AuYSi (space group P6₃/mmc, no. 194), neutral V_Y center, vs. pure elements, 24 atoms/cell
functional: rVV10
formation energy: 3.60 eV

RbTlC2O6 (space group R-3), neutral C vacancy, 30-atom cell, from the pure elements
functional: N12
remark: doubtful: it includes the strain energy of another functional's geometry
formation energy: 6.11 eV

Nb5B2As (space group Fmmm), neutral Nb vacancy (14-fold site), 32-atom cell, from the pure elements
functional: DFT (PBEsol)
formation energy: 3.22 eV

CsTlBr2 (space group R-3m), neutral Tl interstitial, 28-atom cell, from the pure elements
functional: DFT (PBEsol)
formation energy: 1.59 eV